We ran r2SCAN on intermetallic CrNi5Cu2 [I4/mmm] (remark: metallic, and in good metals electrons carry most of the heat) and found that its K/G is 2.13, its P-wave velocity V_P is 5.94 km s⁻¹, its transverse acoustic velocity is 3.19 km s⁻¹, its average elastic wave velocity v_m is 3.56 km s⁻¹, its Debye temperature is 478 K and its minimal lattice thermal conductivity (k_min) is 1.4 W/m·K.
When Cr2Ni6Pt [C2/m] is calculated with r2SCAN (remark: metallic, and in good metals electrons carry most of the heat), the K/G is 2.05, the P-wave velocity V_P is 5.60 km s⁻¹, the transverse acoustic velocity is 3.05 km s⁻¹, the average elastic wave velocity v_m is 3.40 km s⁻¹, the Debye temperature is 448 K and the minimal lattice thermal conductivity (k_min) is 1.3 W/m·K.
When the scandium magnesium oxide Sc3MgO [Pm] is calculated with r2SCAN (remark: metallic, and in good metals electrons carry most of the heat), the K/G is 1.85, the P-wave velocity V_P is 6.08 km s⁻¹, the transverse acoustic velocity is 3.40 km s⁻¹, the average elastic wave velocity v_m is 3.79 km s⁻¹, the Debye temperature is 416 K and the minimal lattice thermal conductivity (k_min) is 0.98 W/m·K.
When the zirconium tin sulfide Zr3Sn2S8 [C2/m] is calculated with r2SCAN+rVV10, the K/G is 2.49, the P-wave velocity V_P is 4.43 km s⁻¹, the transverse acoustic velocity is 2.26 km s⁻¹, the average elastic wave velocity v_m is 2.54 km s⁻¹, the Debye temperature is 260 K and the minimal lattice thermal conductivity (k_min) is 0.59 W/m·K.
When the cerium thorium oxide Ce3ThO8 [Pm-3m] is calculated with r2SCAN, the K/G is 2.41, the P-wave velocity V_P is 6.16 km s⁻¹, the transverse acoustic velocity is 3.18 km s⁻¹, the average elastic wave velocity v_m is 3.57 km s⁻¹, the Debye temperature is 443 K and the minimal lattice thermal conductivity (k_min) is 1.2 W/m·K.
We ran r2SCAN on the strontium copper aluminum sulfide SrCuAlS3 [P21/m] and found that its K/G is 1.78, its P-wave velocity V_P is 5.45 km s⁻¹, its transverse acoustic velocity is 3.09 km s⁻¹, its average elastic wave velocity v_m is 3.44 km s⁻¹, its Debye temperature is 381 K and its minimal lattice thermal conductivity (k_min) is 0.90 W/m·K.
When manganese disulfate [R3] is calculated with r2SCAN+U, the K/G is 1.63, the P-wave velocity V_P is 5.65 km s⁻¹, the transverse acoustic velocity is 3.28 km s⁻¹, the average elastic wave velocity v_m is 3.64 km s⁻¹, the Debye temperature is 469 K and the minimal lattice thermal conductivity (k_min) is 1.3 W/m·K.
We ran r2SCAN on the yttrium cobalt rhodium carbide Y2CoRhC [P4/mmm] (remark: metallic, and in good metals electrons carry most of the heat) and found that its K/G is 2.04, its P-wave velocity V_P is 5.48 km s⁻¹, its transverse acoustic velocity is 2.99 km s⁻¹, its average elastic wave velocity v_m is 3.33 km s⁻¹, its Debye temperature is 383 K and its minimal lattice thermal conductivity (k_min) is 0.95 W/m·K.
When SrRhGa4Ge2 [P4/mmm] is calculated with r2SCAN (remark: metallic, and in good metals electrons carry most of the heat), the K/G is 3.51, the P-wave velocity V_P is 4.09 km s⁻¹, the transverse acoustic velocity is 1.86 km s⁻¹, the average elastic wave velocity v_m is 2.09 km s⁻¹, the Debye temperature is 232 K and the minimal lattice thermal conductivity (k_min) is 0.60 W/m·K.
When Mg2ZnTeO6 [R3] is calculated with r2SCAN, the K/G is 2.32, the P-wave velocity V_P is 6.64 km s⁻¹, the transverse acoustic velocity is 3.47 km s⁻¹, the average elastic wave velocity v_m is 3.88 km s⁻¹, the Debye temperature is 525 K and the minimal lattice thermal conductivity (k_min) is 1.6 W/m·K.
We ran r2SCAN on the lanthanum rhodium platinum phosphide La2RhPt7P [Amm2] (remark: metallic, and in good metals electrons carry most of the heat) and found that its K/G is 2.73, its P-wave velocity V_P is 4.25 km s⁻¹, its transverse acoustic velocity is 2.11 km s⁻¹, its average elastic wave velocity v_m is 2.37 km s⁻¹, its Debye temperature is 267 K and its minimal lattice thermal conductivity (k_min) is 0.68 W/m·K.
When the bismuth magnesium tin oxide Bi2MgSnO6 [P21/c] is calculated with r2SCAN, the K/G is 2.11, the P-wave velocity V_P is 5.28 km s⁻¹, the transverse acoustic velocity is 2.84 km s⁻¹, the average elastic wave velocity v_m is 3.17 km s⁻¹, the Debye temperature is 404 K and the minimal lattice thermal conductivity (k_min) is 1.1 W/m·K.
When the tantalum manganese silicide TaMnSi [P-62m] is calculated with r2SCAN (remark: metallic, and in good metals electrons carry most of the heat), the K/G is 1.51, the P-wave velocity V_P is 5.54 km s⁻¹, the transverse acoustic velocity is 3.29 km s⁻¹, the average elastic wave velocity v_m is 3.64 km s⁻¹, the Debye temperature is 449 K and the minimal lattice thermal conductivity (k_min) is 1.2 W/m·K.
We ran r2SCAN on Pb4IF7 [Cmcm] and found that its K/G is 2.54, its P-wave velocity V_P is 2.87 km s⁻¹, its transverse acoustic velocity is 1.46 km s⁻¹, its average elastic wave velocity v_m is 1.64 km s⁻¹, its Debye temperature is 182 K and its minimal lattice thermal conductivity (k_min) is 0.45 W/m·K.
We ran r2SCAN+rVV10 on the calcium tin telluride CaSn2Te3 [Immm] and found that its K/G is 1.67, its P-wave velocity V_P is 3.77 km s⁻¹, its transverse acoustic velocity is 2.18 km s⁻¹, its average elastic wave velocity v_m is 2.42 km s⁻¹, its Debye temperature is 226 K and its minimal lattice thermal conductivity (k_min) is 0.45 W/m·K.
When the yttrium platinum silicide Y2PtSi3 [P6/mmm] is calculated with r2SCAN (remark: metallic, and in good metals electrons carry most of the heat), the K/G is 1.58, the P-wave velocity V_P is 5.77 km s⁻¹, the transverse acoustic velocity is 3.38 km s⁻¹, the average elastic wave velocity v_m is 3.75 km s⁻¹, the Debye temperature is 414 K and the minimal lattice thermal conductivity (k_min) is 0.96 W/m·K.